Calculated properties

| compound | space group | lab value | method | result |
|---|---|---|---|---|
| Fr2PtF6 | No. 164 | - | HSE06 | calculated direct band gap 4.97 eV; calculated Eg^SOC 4.70 eV; calculated Eg^dir (with SOC) 4.73 eV |
| TlCaGaO4 | Cmcm | - | HSE06 | calculated direct band gap 2.21 eV; calculated Eg^SOC 2.24 eV; calculated Eg^dir (with SOC) 2.24 eV |
| Fe4O4(AsO4)3 | No. 215 | - | HSE06 | calculated direct band gap 1.58 eV |
| thortveitite-type magnesium diphosphate | - | - | HSE06 | calculated direct band gap 7.75 eV; calculated Eg^SOC 7.50 eV |
| Y2GeO5 (yttrium oxyorthogermanate) | No. 14 | - | HSE06 | calculated direct band gap 5.73 eV; calculated Eg^SOC 5.72 eV |
| Rb2BrF6 | No. 12 | - | HSE06 | calculated direct band gap 2.34 eV |
| Rb2MnO4 (rubidium manganate) | No. 62 | - | r²SCAN+U | calculated direct band gap 0.35 eV |
| SnGe3Se4 | No. 6 | - | HSE06 | calculated direct band gap 1.41 eV; calculated Eg^SOC 1.14 eV; calculated Eg^dir (with SOC) 1.37 eV |
| Ba3Y2WO9 | No. 164 | - | HSE06 | calculated direct band gap 3.95 eV; calculated Eg^SOC 3.82 eV; calculated Eg^dir (with SOC) 3.89 eV |
| Cs3CeSb2Te6 | C2/m | - | r²SCAN+rVV10 | calculated direct band gap 1.00 eV; calculated Eg^SOC 0.90 eV |
| Sr3In2O6 | No. 139 | - | HSE06 | calculated direct band gap 3.16 eV; calculated Eg^SOC 2.23 eV |
| MnV2Se4 | No. 12 | - | HSE06 | calculated direct band gap 1.20 eV |
| TlAgMnI4 | I-4 | - | HSE06 | calculated direct band gap 3.58 eV; calculated Eg^SOC 3.14 eV |
| SrCaZnF6 | No. 163 | - | HSE06 | calculated direct band gap 7.79 eV; calculated Eg^SOC 7.78 eV |
| Sr2CdUO6 | No. 14 | - | r2SCAN | calculated direct band gap 2.16 eV; calculated Eg^SOC 1.87 eV |
| Rb2CuCl4·2H2O | No. 136 | - | HSE06 | calculated direct band gap 3.81 eV |
| MgVO3 | Cmcm | - | GW (G₀W₀@r²SCAN) | calculated direct band gap 3.59 eV; calculated Eg^SOC 3.59 eV; renormalisation factor Z at the valence-band maximum 0.70; quasiparticle residue at the bottom of the conduction band 0.72 |
| BaV2O5 | No. 59 | - | HSE06 | calculated direct band gap 3.42 eV |
| YCu3S3 | R-3 | YCu3S3 (trigonal, P-3): band gap = 1.78 eV (conductivity) | HSE06 | calculated direct band gap 2.52 eV; calculated Eg^SOC 2.20 eV |
| Li2CrUS4 | No. 10 | - | HSE06 | calculated direct band gap 1.06 eV |
| Zr2TiNi4Sb4 | No. 121 | - | HSE06 | calculated direct band gap 1.16 eV; calculated Eg^SOC 0.68 eV; calculated Eg^dir (with SOC) 1.14 eV |
| Na3Sc2InS6 | No. 12 | - | HSE06 | calculated direct band gap 3.07 eV; calculated Eg^SOC 2.72 eV |
| AsN4S4F5 | No. 11 | - | HSE06 | calculated direct band gap 2.64 eV; calculated Eg^SOC 2.19 eV |
| C14H14N4O6 | No. 2 | - | HSE06 | calculated direct band gap 2.61 eV; calculated Eg^SOC 2.61 eV |